Simulation summary

## gas-phase dissociation dmp → (CH3)2NCH2CH2 + CH2, parent molecule: 3-dimethylaminopropyl radical
r2SCAN-D4//ωB97X-D3(BJ) results
remark: not checked against measurements
bond strength (BDE, 0 K): 3.95 eV

## the gas-phase dissociation SiMe3(tBu) → SiMe3 + tBu
PBE0-D3(BJ)//ωB97X-D3(BJ) results
remark: not checked against measurements
bond strength (BDE, 0 K): 3.27 eV

## the gas-phase dissociation TeF2 → TeF + F
B2GP-PLYP-D3(BJ)//ωB97X-D3(BJ) results
remark: not checked against measurements
bond strength (BDE, 0 K): 3.58 eV

## gas-phase dissociation TiCl4(OMe2) → TiCl3(OMe2) + Cl
B2GP-PLYP-D3(BJ)//ωB97X-D3(BJ) results
remark: not checked against measurements
bond strength (BDE, 0 K): 3.24 eV

## reaction NiO(OH)(g) → NiO(g) + OH(g)
ωB97M-V//ωB97X-D3(BJ) results
remark: not checked against measurements
bond strength (BDE, 0 K): 3.49 eV

## gas-phase dissociation Mo(EtCp)(CO)2(NO) → Mo(CO)2(NO) + EtCp
PBE0-D3(BJ)//ωB97X-D3(BJ) results
remark: not checked against measurements; the double hybrid and the other functionals disagree
bond strength (BDE, 0 K): 4.94 eV

## the gas-phase dissociation PhEt → Ph + C2H5, parent molecule: ethylbenzene
B2GP-PLYP-D3(BJ)//ωB97X-D3(BJ) results
remark: not checked against measurements
bond strength (BDE, 0 K): 4.30 eV

## reaction AlCl(NH2)(g) → Al(NH2)(g) + Cl(g)
r2SCAN-D4//ωB97X-D3(BJ) results
remark: not checked against measurements
bond strength (BDE, 0 K): 3.63 eV

## reaction FeH(CO)3(g) → Fe(CO)3(g) + H(g)
ωB97M-V//ωB97X-D3(BJ) results
remark: not checked against measurements
bond strength (BDE, 0 K): 2.66 eV

## reaction CoCl2Br(g) → CoClBr(g) + Cl(g)
ωB97M-V//ωB97X-D3(BJ) results
remark: not checked against measurements
bond strength (BDE, 0 K): 1.63 eV

## gas-phase dissociation Si(vinyl)F3 → SiF3 + C2H3
ωB97M-V//ωB97X-D3(BJ) results
remark: not checked against measurements
bond strength (BDE, 0 K): 4.69 eV

## gas-phase dissociation HfCl3(OSiMe3) → HfCl3 + OSiMe3
B2GP-PLYP-D3(BJ)//ωB97X-D3(BJ) results
remark: not checked against measurements
bond strength (BDE, 0 K): 6.36 eV

## gas-phase dissociation SiMeCl3 → SiMeCl2 + Cl
r2SCAN-D4//ωB97X-D3(BJ) results
remark: not checked against measurements
bond strength (BDE, 0 K): 4.68 eV

## the gas-phase dissociation SbOCl2 → SbCl2 + O
PBE0-D3(BJ)//ωB97X-D3(BJ) results
remark: not checked against measurements
bond strength (BDE, 0 K): 2.93 eV

## gas-phase dissociation GeMe3(NEt2) → GeMe2(NEt2) + CH3
r2SCAN-D4//ωB97X-D3(BJ) results
remark: not checked against measurements
bond strength (BDE, 0 K): 2.95 eV

## reaction OsOCl4(g) → OsCl4(g) + O(g)
ωB97M-V//ωB97X-D3(BJ) results
remark: not checked against measurements; a ground state's spin is unsure
bond strength (BDE, 0 K): 4.46 eV

## gas-phase dissociation IrCp(CO)(NH3) → IrCp(CO) + NH3
B2GP-PLYP-D3(BJ)//ωB97X-D3(BJ) results
remark: not checked against measurements; a ground state's spin is unsure
bond strength (BDE, 0 K): 1.73 eV

## gas-phase dissociation ZnH(NMe2) → Zn(NMe2) + H
CCSD(T)//ωB97X-D3(BJ) results
remark: not checked against measurements
bond strength (BDE, 0 K): 3.52 eV

## gas-phase dissociation nPrSH → nPr + SH, parent molecule: 1-propanethiol
ωB97M-V//ωB97X-D3(BJ) results
remark: not checked against measurements
bond strength (BDE, 0 K): 3.15 eV

## the gas-phase dissociation BF2(OH) → BF2 + OH
B2GP-PLYP-D3(BJ)//ωB97X-D3(BJ) results
remark: not checked against measurements
bond strength (BDE, 0 K): 6.37 eV

## reaction GaH3(OH2)(g) → GaH3(g) + H2O(g)
ωB97M-V//ωB97X-D3(BJ) results
remark: not checked against measurements
bond strength (BDE, 0 K): 0.46 eV

## gas-phase dissociation Cu(dmap) → Cu + dmap, dmap: 1-dimethylamino-2-propoxo
PBE0-D3(BJ)//ωB97X-D3(BJ) results
remark: not checked against measurements
bond strength (BDE, 0 K): 2.77 eV

## gas-phase dissociation GeEtCl → GeEt + Cl
ωB97M-V//ωB97X-D3(BJ) results
remark: not checked against measurements
bond strength (BDE, 0 K): 4.18 eV

## gas-phase dissociation Te(OH)(OMe) → Te(OMe) + OH
CCSD(T)//ωB97X-D3(BJ) results
remark: not checked against measurements
bond strength (BDE, 0 K): 2.91 eV